Hf<sub>4</sub>SnTe<sub>5</sub> (C2/m, monoclinic)
functional: r2SCAN+rVV10
number of electrons in occupied 5s states per Te atom: 1.7
Te 5s-band center vs. E<sub>F</sub> (occupied states): -11.88 eV
number of electrons in occupied 5p states per Te atom: 4.4
Te 5p-band center vs. E<sub>F</sub> (occupied states): -3.47 eV

C15 TbMn<sub>2</sub>
functional: DFT-r2SCAN
number of electrons in occupied 5d states per Tb atom: 2.5
Tb 5d-band center vs. E<sub>F</sub> (occupied states): -1.68 eV
number of electrons in occupied 3d states per Mn atom: 5.5
Mn 3d-band center vs. E<sub>F</sub> (occupied states): -3.33 eV

NbFeCoAl (F-43m, cubic)
functional: DFT-r2SCAN
number of electrons in occupied 3p states per Al atom: 2.5
Al 3p-band center vs. E<sub>F</sub> (occupied states): -3.53 eV

In<sub>2</sub>USnCl<sub>8</sub> (P-1, triclinic)
functional: r2SCAN+rVV10
number of electrons in occupied 5s states per Sn atom: 1.9
barycentre of the filled part of the Sn 5s band referenced to the valence band edge E<sub>v</sub>: -5.03 eV
number of electrons in occupied 5p states per Sn atom: 1.3
number of electrons in occupied 3p states per Cl atom: 5.3
barycentre of the filled part of the Cl 3p band referenced to the valence band edge E<sub>v</sub>: -3.23 eV

NbVO<sub>4</sub> (C2/m, monoclinic)
functional: r2SCAN+U
number of electrons in occupied 4d states per Nb atom: 2.5
barycentre of the filled part of the Nb 4d band referenced to the valence band edge E<sub>v</sub>: -5.36 eV
number of electrons in occupied 3d states per V atom: 3.1
barycentre of the filled part of the V 3d band referenced to the valence band edge E<sub>v</sub>: -2.35 eV
number of electrons in occupied 2p states per O atom: 4.9
barycentre of the filled part of the O 2p band referenced to the valence band edge E<sub>v</sub>: -4.22 eV

ThCr<sub>2</sub>Ge<sub>2</sub> (I4/mmm, tetragonal)
functional: DFT-r2SCAN
number of electrons in occupied 4s states per Ge atom: 1.3
Ge 4s-band center vs. E<sub>F</sub> (occupied states): -9.40 eV
number of electrons in occupied 4p states per Ge atom: 3.0
Ge 4p-band center vs. E<sub>F</sub> (occupied states): -3.35 eV

Pt<sub>2</sub>ZnSi<sub>2</sub> (C2/m, monoclinic)
functional: DFT-r2SCAN
number of electrons in occupied 5d states per Pt atom: 9.0
Pt 5d-band center vs. E<sub>F</sub> (occupied states): -4.46 eV
number of electrons in occupied 3d states per Zn atom: 10
Zn 3d-band center vs. E<sub>F</sub> (occupied states): -7.59 eV
number of electrons in occupied 3p states per Si atom: 2.9
Si 3p-band center vs. E<sub>F</sub> (occupied states): -4.68 eV

PbIr2O6 (P-31m)
functional: DFT-r2SCAN
number of electrons in occupied 2p states per O atom: 4.8
O 2p-band center vs. E<sub>F</sub> (occupied states): -4.48 eV